1. V-doped Ge (Fd-3m, 3.4×10²⁰ cm⁻³, 0.781 at.% substitutional V), periodically repeated neutral dopants, lattice constants fixed at the undoped r2SCAN values, no SOC, L-point conduction band edge: r2SCAN (remark: the same calculation in HSE06 missed its lab check) optical band gap widening 0.443 eV, hole effective mass from the plasma frequency 0.309 m₀, unscreened free-carrier plasma energy 1.23 eV
2. pristine copper (100) substrate, F atom (bonded to 2 Cu of the surface; one of 2 alike) of reacted XeF2 (split into Xe (on Cu) and 2 × F (on Cu)), adsorbed at a surface density of 0.99 × 10¹⁴ per cm²: PBEsol ΔSCF on r2SCAN+rVV10 geometries (remark: not checked against measurements; other products may be lower) ΔBE(F 1s) vs. F bonded to Xe in XeF₂(g) (adsorbate-free surface work function Φ added) -3.85 eV
3. adsorbed Al(CH₃)₂Cl on dmap-precovered (2.4 nm⁻²) Al/Ni-terminated NiAl(110), 1.64 nm² cell, dmap: 1-dimethylamino-2-propoxide: rev-vdW-DF2 (remark: the layer has a lower arrangement that the search missed) sum of net atomic Bader charges over the adsorbate -0.28 e, change in work function due to adsorption 0.47 eV, harmonic ν_max of the adsorbate 2992 cm⁻¹
4. amorphous 1:3:6 indium-gallium-zinc oxide, O atom (neighbours Zn at 1.90 Å (which has 4 O), Zn at 1.93 Å (3 O), Zn at 1.98 Å (2 O); 2.61 Å from the defect) at an O vacancy with one H 2.9 Å away (charge -1; as H on metal; the missing O was bonded to 1 Ga and 3 Zn; the metals nearest to the vacant site are Zn at 1.7 Å, Ga at 1.7 Å, Zn at 1.7 Å, Zn at 2.6 Å and Zn at 2.9 Å): HSE06 ΔSCF on r2SCAN geometries (remark: not checked against measurements; a learned potential made the glass; metals trap two of the electrons, and in HSE06 such forms are almost never as stable as charge +1; without the cell's charged background, about 0.2 eV higher per unit of positive charge) O 1s binding energy relative to the average for oxygen in the defect-free film -1.17 eV
5. amorphous In-Ga-Zn oxide (In:Ga:Zn = 4:1:1), In atom (bonded to 6 O; 2.90 Å from the defect) at an O vacancy with one H 3.5 Å away (charge -1; as H on metal; the missing O was bonded to 2 In and 1 Ga; the metals nearest to the vacant site are In at 1.7 Å, In at 1.8 Å, In at 2.1 Å, In at 3.0 Å and In at 3.6 Å): r2SCAN (remark: not checked against measurements; a learned potential made the glass; it may ionize in a larger cell; metals trap two of the electrons, and in HSE06 such forms are almost never as stable as charge +1; without the cell's charged background, about 0.2 eV higher per unit of positive charge; with the core hole its sign may differ) initial-state contribution to the In 1s binding energy shift from the average over In atoms in the defect-free film 0.52 eV, change in the atom's initial-state In 1s binding energy on introducing the defect 0.17 eV
6. cubic InP in #216, P-site O impurity at the Lomer edge dislocation with In core, Burgers vector 1/2⟨110⟩, line along ⟨110⟩, glide plane (001), core structure: 5/7 ring, one defect per 16.7 Å of line: r2SCAN (remark: not checked against measurements; the crystal between the cell's cores is strongly sheared) bulk defect level (+1/0) above Ev 0.87 eV
7. ZrSiO₄ with an amorphous structure, reaction Si-O + NH3 → Si-NH2 + H-O of one molecule with one Si-O bond, one Si–O site (1.67 Å) chosen for a low transition state, Si attacked and bonded to 4 O, O leaving and bonded to 1 Si and 2 Zr at 98° and 105° to the bond, measured in the product: r2SCAN+rVV10 (remark: a learned potential made the glass; other bonds change too) Bader charge on Si at the site of attack 3.20 e, Bader charge q(O) of the leaving atom -1.32 e, Bader charge of the molecule-derived N -1.60 e, Bader charge of the transferred hydrogen 0.65 e
8. gaseous OsS2, name: osmium disulfide: binary-encounter-Bethe (BEB) theory on G0W0 levels//ωB97X-D3(BJ) (remark: not checked against measurements) ⟨σ_ion v⟩ for Maxwellian electrons at kT_e = 2 eV 6.9e-16 m³/s, ⟨σ_ion v⟩ for Maxwellian electrons at kT_e = 3 eV 4.8e-15 m³/s, ⟨σ_ion v⟩ for Maxwellian electrons at kT_e = 5 eV 2.7e-14 m³/s, ⟨σ_ion v⟩ for Maxwellian electrons at kT_e = 10 eV 1.2e-13 m³/s
9. the reaction H2O* + Cl* → HCl* + OH* on Mo(110) precovered with 5.3 Cl per nm², 1.12 nm² cell: r2SCAN+rVV10//rev-vdW-DF2 (remark: the same calculation in rev-vdW-DF2 missed its lab check on clean surfaces' barriers; an adsorbed state may be short-lived; the saddle has no imaginary mode on a rigid slab; the layer rearranges into a higher form than its reference, and a lower one may exist) reverse Ea relative to isolated adsorbed products 0.31 eV
10. hydroxylated β-Ga2O3(010), with 5.8 terminal OH and 5.8 bridging OH per nm², O atom (in C4H10AlO; bonded to C and Al, and to Ga of the surface; accepting an H bond from O) of the adsorbed product of the step O-H* + AlMe2(OiPr) → O-AlMe(OiPr)* + CH4, coverage 0.73 per nm²: PBEsol ΔSCF on r2SCAN+rVV10 geometries (remark: its lab check passed, but had no case like this; the product may have lower forms) EB(O 1s) (adsorbate-free surface E_vac = 0, calibrated to one experimental line) 536.62 eV, O 1s CLS relative to the substrate component 0.85 eV
11. α-Al₂O₃, Li-on-Al substitution, charge -1, spin 1/2, about C1 symmetry, nucleus: Al with 6 O at 1.86 to 1.95 Å, 1.92 Å from the atom with the most spin: HSE06 ²⁷Al CQ 4.79 MHz, quadrupole asymmetry parameter 0.81, integrated spin magnetization in the atom's Voronoi volume -0.005 electrons, spin-up minus spin-down s occupation in the atom's PAW sphere -0.002 electrons, local p-channel spin population (PAW-sphere projection) -0.004 electrons, integrated d spin density inside the atomic PAW sphere -0.001 electrons
12. adsorbate-free c(4×4)β GaAs(001), reaction NH3(g) → NH2* + H* (dissociative adsorption) at the two atoms of one dimer (bare As and bare As), dimer located midway along its block, lateral cell area 1.28 nm²: r2SCAN+rVV10 (remark: other bonds change too) interatomic distance of the newly created N-As bond in the reaction product 1.86 angstrom, interatomic distance of the newly created H-As bond in the reaction product 1.51 angstrom
13. MgZn3Se4 in P-43m, interstitial As, an ordered alloy: r2SCAN with HSE06 band edges (remark: a lower state may be missing; a charge may not be stable) zero-phonon line for hole capture in charge state 0 1.67 eV, Franck-Condon shift dFC for capture of a hole by a center of charge 0 1.20 eV
14. reaction Ru(cyclo[C(C(CH3)2)CHCHC(CH3)CHCH])(chd)* → Ru(chd)* + cyclo[C(C(CH3)2)CHCHC(CH3)CHCH]* on Ru(10-11), chd: 1,3-cyclohexadiene: rev-vdW-DF2 (remark: the saddle has no imaginary mode on a rigid slab; the barrier may be too low, as DFT didn't follow the whole path) net Bader charge of the adsorbate at the transition state -0.80 e, ZPE difference between transition state and initial state -0.04 eV
15. ordered Hf₀.₅Zr₀.₅O₂ in #7, Si-on-Hf substitution adjacent to a missing O atom, polar orthorhombic phase, Hf and Zr in alternate (001) planes, charge +1, spin 1/2, on the O site with 2 Hf and 2 Zr at a mean 2.19 Å, about C1 symmetry, nucleus: O with 2 Zr at 2.05 to 2.10 Å and 1 Hf at 2.14 Å, 5.09 Å from the atom with the most spin: HSE06 (remark: this charge is never the stable one) local p-channel spin population (PAW-sphere projection) 0.008 electrons
16. CH₃CH₂I* dissociation to CH₂CH₂I* + H* on Cl/Rh(111) with 6.0 Cl atoms/nm², lateral cell area: 1.01 nm²: harmonic transition-state theory on RPBE//rev-vdW-DF2 (remark: any barrier to entering the layer is left out) log10 of the reactive sticking probability at 300 °C, assuming no blocking by the layer -19.1
17. pristine titanium (0001) substrate, N atom (in C5H14NSi; bonded to 2 C and Si, and to Ti of the surface) of reacted SiMe3(NMe2) (split into C5H14NSi (on Ti) and H (on Ti)), adsorbed at a surface density of 0.84 × 10¹⁴ per cm²: r2SCAN on r2SCAN+rVV10 geometries (remark: other products may be lower) Bader charge on N in the ground state -1.48 e, final-state partial charge on N from Bader analysis, including the charge of the core hole -1.34 e, extra electrons in the adsorbate's Bader volumes with the core hole relative to the ground state (overestimate of charge transfer) 0.52
18. Al₃O₃N with an amorphous structure, reaction Al-N + NH3 → Al-NH2 + H-N of one molecule with one Al-N bond, at one 1.88 Å bond picked for a low transition state and for a low product, with the attacked Al bonded to 4 O and 1 N, and the leaving N to 4 Al at angles of 89°, 109° and 110° to the bond: r2SCAN+rVV10 (remark: a learned potential made the glass; other bonds change too) zero-point contribution to the precursor-state energy (referenced to the gas-phase molecule and pristine glass) 0.15 eV
19. cubic Y₂O₃, Ca-on-Y substitution, Y site with 6 O ligands, mean bond length 2.28 Å, net spin moment 2 μB when the charge is +1 and 1 μB when it is 0: HISS (remark: the same atoms are lower as another defect; from an extrapolated curve; such values missed their lab check) relaxation energy in charge state +1, from the equilibrium geometry of charge state 0 1.30 eV, S (q = +1, from the q = 0 geometry) 36
20. amorphous In-Ga oxide (In:Ga = 3:1), O atom (bonded to 2 In and 1 Ga; 3.39 Å from the defect) at interstitial H (charge -1; as a hydroxyl; nearest metals In at 2.6 Å, In at 2.6 Å, In at 3.0 Å, In at 3.0 Å and Ga at 3.2 Å): r2SCAN (remark: such values missed their lab check; a learned potential made the glass; it may ionize in a larger cell; metals trap two of the electrons, and in HSE06 such forms are almost never as stable as charge +1; includes a lasting rearrangement of the glass) ¹⁷O NMR quadrupolar coupling parameter C_Q 5.72 MHz, η (EFG) 0.09
21. amorphous 1:3:2 indium-gallium-zinc oxide, O atom (bonded to 3 Ga; 3.50 Å from the defect) at an O vacancy (charge +2; the missing O was bonded to 1 In, 2 Ga and 1 Zn; nearest metals In at 2.1 Å, Zn at 2.3 Å, Ga at 2.4 Å, Ga at 2.4 Å and In at 2.8 Å): LAK on r2SCAN geometries (remark: such values missed their lab check; a learned potential made the glass) ¹⁷O NMR quadrupolar coupling parameter C_Q 4.52 MHz
22. c-BN, C-on-B substitution adjacent to a S-on-N substitution, charge +1, spin 1/2, about C3v symmetry, nucleus: N with 4 B at 1.53 to 1.58 Å, 4.39 Å from the atom with the most spin, mean of 3 alike: HSE06 (remark: the sign means little, as η is near 1) e²Qq/h (¹⁴N) 0.42 MHz, quadrupole asymmetry parameter 0.90
23. reaction HfCp2Cl* → HfCp2* + Cl* on Hf/N-terminated HfN(100): RPBE//rev-vdW-DF2 reaction barrier measured from the adsorbed reactant 0.49 eV
24. P on Si's site with added H near the interface of nitrided SiO2 on the polar faces of 4H-SiC, nitrided SiO₂/4H-SiC interface 1 (Si face, (0001)), 5.8 Å into the 4H-SiC: HISS (remark: one site in one model; a metastable level in HSE06; the passivant doesn't stay bonded at the defect; the same calculation in HSE06 missed its lab check) position of the +2/+1 charge transition level relative to the valence-band maximum of 4H-SiC 1.87 eV